According to PBEsol on HSE06 geometries, a substitutional calcium impurity at the aluminum site (CaAl) in aluminium nitride (charge +1, spin 1, about Cs symmetry, nucleus: N with 4 Al at 1.85 to 1.90 Å, 2.82 Å from the atom with the most spin, mean of 2 alike) has an isotropic ¹⁴N hyperfine coupling a of 0.70 MHz, an axial ¹⁴N hyperfine coupling b (A∥ = a + 2b) of 1.59 MHz, a quadrupole coupling eQVzz/h of ¹⁴N of 0.14 MHz and a net spin on the atom (in its Voronoi cell) of 0.063 electrons.

According to HSE06 hybrid DFT, a missing oxygen atom near the interface of o-Hf$_{0.5}$Zr$_{0.5}$O$_2$(100) on a-Al$_2$O$_3$ (4.6 Å into the orthorhombic Hf0.5Zr0.5O2 from interface 2, at a site bonded to 1 Hf + 2 Zr) (remark: one site in one model) has a net spin moment (charge state +1) of 1 μB, a shortest distance across the vacancy, Hf-Zr (charge state +1) of 3.64 Å and a largest Hirshfeld spin of one atom, on Zr (charge state +1) of 0.30 μB.

According to r2SCAN meta-GGA, Si on Al's site next to interstitial H in alpha-Al2O3 (space group R-3c) (net spin 0 μB at charge 0 and 1 μB at charge -1) (remark: such energies were too low in their lab check) has a vertical photoionization energy (electron release from charge -1) of 3.26 eV and a vertical emission energy if radiative (hole capture at charge -1) of 3.90 eV.

At the r2SCAN meta-GGA level, a silicon–hydrogen defect pair ($\mathrm{Si_{Sb}}$–$\mathrm{H_{i}}$) in gallium(III) antimonide (charge 0, C3v symmetry, local vibrational mode: the 4th highest of 4) shows a harmonic wavenumber of 301 cm-1 and a harmonic wavenumber (³⁰Si in place of ²⁸Si at the defect's Si) of 293 cm-1.

According to optB88-vdW//rev-vdW-DF2, the reaction Al(CH3)3F* + RuF4* → Al(CH3)2F* + Ru(CH3)F4* on Al/Ru-terminated RuAl(110) (remark: this method puts whole depositions too far uphill; a bond is so stretched that an adsorbate may be little more than its pieces) has a reaction energy (each species adsorbed separately) of -0.61 eV.

According to r2SCAN meta-GGA, substitutional gallium on an tantalum site in a-Ni$_{50}$Ta$_{50}$ (mean over sites) (remark: this method missed its lab check; a learned potential made the glass; only 2 sites gave a value; sites were chosen for an easy hop of the host's atom) has an activation energy of the vacancy hop relative to Ta's own (barrier difference less binding) of 0.15 eV.

At the BEEF-vdW on rescaled rev-vdW-DF2 geometries level, substitutional Rh at the Si site 0.6 Å below the Co/Si-terminated CoSi(100) surface (remark: the same calculation in rev-vdW-DF2 missed its lab check on pure metals; the clean slab may be magnetic) shows a substitution energy (Rh taken from solid Rh, Si returned to solid Si) of 1.59 eV.

At the DFT (PBEsol) level, the band of the bend of OH bonded to two Hf (the highest in wavenumber of 4 such; one mode per cell) at the reacting site after the step O-HfCl3* + H2O → O-HfCl2(OH)* + HCl (earlier: HfCl4 binds at O-H and loses Cl as HCl) on hydroxylated m-HfO$_2$(-111) (2.3 terminal OH and 2.3 μ-OH per nm²) (1.3 nm² cell) (remark: not checked against measurements; the product may have lower forms) shows an infrared intensity (per cell, field normal to the surface) of 51 km/mol.